Simulation summary

At the DFT (PBEsol) level, a single Y atom adsorbed on Rh(100) (remark: the same calculation in r2SCAN+rVV10 missed its lab check on barriers) shows an activation energy for adatom hopping along the easiest direction of 0.522 eV.